Simulation summary

Task: estimate the RPBE result for Hg2SeTe in P3m1 (on the lattice of Cd2SeTe).
Answer: theoretical VBM–CBM gap 0.00 eV

Q: What does HSE06 give for cubic cesium hexafluoroaluminate (ε_[111] = +2%, uniaxial)?
A: The theoretical VBM–CBM gap is 8.70 eV.

Experiment gives MoGe2 (phase not stated) a band gap of 0 eV (metallic, no gap).
Task: estimate the rSCAN result for α-molybdenum digermanide.
Answer: theoretical VBM–CBM gap 0.00 eV

Q: What does PBEsol give for rhombohedral Sn2Si3C2Ge3 in No. 160 (+1.2% (0001) biaxial strain)?
A: The theoretical VBM–CBM gap is 0.00 eV.